Computed values

Task: estimate the HSE06-D3(BJ)//r2SCAN+rVV10 with a CCSD(T) cluster correction result for the reaction SiH3CH3(g) → SiH2CH3* + H* (dissociative adsorption) at two bonded surface atoms (bare Si and bare Si) on otherwise H-saturated Si(110) (1.25 nm² supercell) (remark: r2SCAN+rVV10 missed its lab check on barriers).
Answer: activation energy from the adsorbed state 0.47 eV, ΔETS with reactants at infinite separation as reference 0.01 eV, reverse barrier 2.42 eV and overall barrier height, largest energy difference between any state and a later, higher one 0.47 eV